Simulation summary

At the LDA level, Ag2GaScS4 [I-4] shows a computed band-gap energy of 1.64 eV.